Simulation summary

According to r²SCAN+rVV10//rev-vdW-DF2, C2H5_ad on the ruthenium (0001) facet already bearing Cp ligands at a surface density of 1.9 nm⁻² (surface cell area 1.59 nm²) (remark: the same calculation in rev-vdW-DF2 missed its lab check on clean surfaces; the clean surface's cell may differ in width) has a change in adsorption energy from the clean surface (positive if weaker) of 0.25 eV.